First-principles data

GaZn2Pd4Ca in No. 166 by r2SCAN => resistivity times mean free path along worst axis 17.3 ×10⁻¹⁶ Ω m²
Ti3FrF9 in No. 12 by r²SCAN+U => resistivity times mean free path along worst axis 948 ×10⁻¹⁶ Ω m², spin polarisation of current 100 %
Y6GaBi2 in P-62m by r²SCAN+rVV10 => resistivity times mean free path along worst axis 71.1 ×10⁻¹⁶ Ω m², spin polarisation of current 8 %
BaPt2P2 in P4/nmm by r2SCAN => resistivity times mean free path along worst axis 56.2 ×10⁻¹⁶ Ω m²
GaIn2Sr6 in No. 69 by r2SCAN => resistivity times mean free path along worst axis 23.2 ×10⁻¹⁶ Ω m²
La3N2Se in No. 164 by r2SCAN => resistivity times mean free path along worst axis 285 ×10⁻¹⁶ Ω m²
Rh5NiTi2 in No. 55 by r2SCAN => resistivity times mean free path along worst axis 12.0 ×10⁻¹⁶ Ω m²
InCa4Ge4 in No. 15 by r2SCAN => resistivity times mean free path along worst axis 76.2 ×10⁻¹⁶ Ω m²
Al3Rh4Mn in No. 47 by r2SCAN => resistivity times mean free path along worst axis 29.3 ×10⁻¹⁶ Ω m², spin polarisation of current 9 %
Zn3MgSc in No. 63 by r2SCAN => resistivity times mean free path along worst axis 32.3 ×10⁻¹⁶ Ω m²
Ga2Ca5Ge in No. 140 by r2SCAN => resistivity times mean free path along worst axis 37.3 ×10⁻¹⁶ Ω m², spin polarisation of current 0.0 %
La2Rh4PdAs3 in P-4m2 by r2SCAN => resistivity times mean free path along worst axis 36.5 ×10⁻¹⁶ Ω m²